Calculated properties

Q: What does PBEsol ΔSCF on r2SCAN+rVV10 geometries give for a C atom (in C6H20HfLaN3O2; bonded to 3 H and N; one of 5 alike) of the adsorbed product of the step La-O-H* + Hf(NMe2)4 → La-O-Hf(NMe2)3* + HNMe2 (earlier: LaCp3 binds at O-H and loses Cp as CpH, then H2O replaces the grafted group's Cp with OH, releasing CpH (twice)) on hydroxylated α-cristobalite SiO₂(101) (single silanols, 4.9 OH/nm²) (adsorbed at a surface density of 0.61 × 10¹⁴ per cm²) (remark: not checked against measurements; the product may have lower forms)?
A: The core-level C 1s binding-energy shift (relative to C bonded to 3 H and N in gaseous Hf(NMe2)4, a mean over 8 such atoms) is 0.16 eV.

Task: estimate the r²SCAN result for an additional titanium atom in the amorphous Al₃O₃N matrix (in charge state 0, mean value across supercells) (remark: a learned potential made the glass).
Answer: Bader charge of Ti (at the start of migration) 1.29 e, net spin moment (at the start of migration) 2 μB, distance from Ti to its nearest atom (at the start of migration) 2.05 Å and strain energy of the glass (at the start of migration) 7.31 eV

Q: What does PBE0-D3(BJ)//ωB97X-D3(BJ) give for the gas-phase ion-pair formation e⁻ + SiCl3(hmds) → SiCl3⁻ + hmds⁺ (rearranged) + e⁻ (hmds: bis(trimethylsilyl)amido) (remark: not checked against measurements)?
A: The thermochemical threshold energy at 0 K is 7.46 eV.

Task: estimate the RPBE//rev-vdW-DF2 result for CF₃C(O)CHC(CF)O adsorbed on Al/Cu-terminated η2-CuAl(001) (axes b < c < a) (remark: the same calculation in rev-vdW-DF2 missed its lab check).
Answer: formation energy (against H2O(g), CH4(g), HF(g) and H2(g)) 9.37 eV

Q: What does PBE0-D3(BJ)//ωB97X-D3(BJ) give for gaseous BMe2(Me-amd) (name: (N,N'-dimethylacetamidinato)dimethylborane) (remark: not checked against measurements; the ion is at best metastable; a dipole-bound anion wouldn't show in this basis)?
A: The adiabatic electron affinity is -0.67 eV.

Task: estimate the result of a collision-limit estimate on CCSD(T)//PBE0-D3(BJ) for the gas-phase reaction TaF2 → TaF + F (remark: not checked against measurements; a ground state's spin is unsure; spin-orbit coupling is treated only roughly; the program warned about an electronic state).
Answer: log10 of an upper bound on the high-pressure rate constant in s⁻¹ (200 °C) -55.2, log10 of an upper bound on the high-pressure rate constant in s⁻¹ (300 °C) -42.8 and log10 of an upper bound on the high-pressure rate constant in s⁻¹ (400 °C) -34.0

Task: estimate the HSE result for Hf_{In}-Zn_{Ga} in InGaZnO₄ (space group P2/m) (Ga and Zn ordered in rows, charge +1, spin 1/2, on the In site with 6 O at a mean 2.19 Å, about Cs symmetry, nucleus: O with 3 Zn at 1.97 to 1.98 Å and 1 Ga at 1.99 Å, 2.65 Å from the atom with the most spin).
Answer: net p spin on the atom (in its PAW sphere) 0.054 electrons

Task: estimate the HISS result for Vac_{O} in wurtzite BeO (space group P6₃mc) (net spin moment: 1 μB for charge +1, 0 μB for charge 0) (remark: this method missed its lab check).
Answer: transition level above valence band (+1/0) 4.85 eV and transition level below conduction band (+1/0) 6.00 eV

Q: What does r2SCAN on r2SCAN+rVV10 geometries give for a Si atom (bonded to 3 H, and to 3 Mo of the surface) of intact adsorbed SiH3 on clean Mo(110) (adsorbed at a surface density of 0.89 × 10¹⁴ per cm²) (remark: at best metastable, as a reacted form is lower)?
A: The Bader charge of Si (ground state) is 1.18 e, the Bader charge of Si (with the core hole, counting its charge) is 0.19 e and the adsorbate's gain of Bader electrons with the core hole (which overstates the charge transfer) is 1.08.

Task: estimate the BEEF-vdW + harmonic transition-state theory on rescaled rev-vdW-DF2 geometries and vibrations result for inward hopping of F at the Al termination of NiAl(100) (adsorbed fluorine at 10.6 atoms per nm² (7 per cell), only the most loosely bound atom leaving the adlayer, from its most favorable surface site to its most favorable site at most 2.15 Å below the surface) (remark: not checked against measurements; metastable, as a structure with a displaced host atom lies lower; a lower minimum on the outer side makes the barrier from there higher; rough, as the saddle is mainly a motion of other atoms; the saddle leads to a state with a displaced host atom).
Answer: log10 of the rate constant in s⁻¹ (200 °C) -8.7, log10 of the rate constant in s⁻¹ (300 °C) -5.1 and log10 of the rate constant in s⁻¹ (400 °C) -2.6

Task: estimate the GGA-PBEsol result for AlN in the flat-layer P6_3/mmc-type hexagonal structure (planarity imposed), with Be on 12.5% and Ge on 12.5% of cation sites (σ = 0, single SQS configuration, Al₃₆Be₆Ge₆N₄₈) (remark: not checked against measurements).
Answer: energy relative to the wurtzite phase 257.7 meV per formula unit

Q: What does HSE give for interstitial H near the a-La₂O₃/a-HfO₂ interface (in amorphous La₂O₃, 5.3 Å away from interface 2, relaxed coordination 1 × La + 1 × O in charge state +1 and 3 × La in charge state -1) (remark: one site in one model; includes a wider rearrangement of the stack; the H stays a proton, with its electrons on the stack's own atoms; this method missed its lab check)?
A: The effective correlation energy U (charge 0) is -2.05 eV.

Task: estimate the transition-state theory on r2SCAN+rVV10 result for a lone B ad-atom on Au(100) (remark: this method missed its lab check on barriers; the saddle lies beneath the surface; the prefactor is assumed, and may be tenfold off).
Answer: rate per path of hopping in the easiest direction (25 °C) 0.056 s⁻¹, rate per path of hopping in the easiest direction (100 °C) 46 s⁻¹, rate per path of hopping in the easiest direction (250 °C) 110000 s⁻¹ and rate per path of hopping in the easiest direction (400 °C) 8.4e+06 s⁻¹

Task: estimate the HSE06 ΔSCF on r2SCAN+rVV10 geometries result for an N atom (in C2H6N; bonded to 2 C, and to Si of the surface) of reacted ZrCp(NMe2)3 (split into C9H17FN2Zr (with F from the slab, on F) and C2H6N (on Si)) on F-covered Si(100)-p(2×1) with all dimers doubly occupied (one F per dimer Si) (adsorbed at a surface density of 0.85 × 10¹⁴ per cm²) (remark: not checked against measurements; other products may be lower).
Answer: core-level N 1s binding-energy shift (relative to N bonded to 2 C and Zr in gaseous ZrCp(NMe2)3, a mean over 3 such atoms) 1.25 eV

Task: estimate the r2SCAN+rVV10 result for rutile TiO2 with 2 La for Ti and 1 W for Ti in 16 formula units (lowest arrangement found, stress-free, space group P1, the ideal rutile cell's axes a ≤ b) (remark: not checked against measurements; the rutile cell is partly reconstructed; the rutile cell can't hold a distortion that may lower it).
Answer: lattice constant a 4.744 Å, lattice constant b 4.749 Å, lattice constant c 3.113 Å, volume per formula unit 34.85 Å³ and largest deviation of a cell angle from 90° 4.8 degrees

Q: What does r2SCAN ΔSCF on r2SCAN+rVV10 geometries give for a Zr atom (bonded to 4 Cl, and to 2 Ge of the surface) of intact adsorbed ZrCl4 on p(2×2) asymmetric-dimer phase of clean Si₀.₅Ge₀.₅(100) (adsorbed at a surface density of 0.82 × 10¹⁴ per cm²) (remark: not checked against measurements; one random arrangement of the alloy; less sure for a transition metal in a compound)?
A: The initial-state part of the Zr 3d5/2 shift (relative to Zr bonded to 4 Cl in gaseous ZrCl4) is 0.15 eV.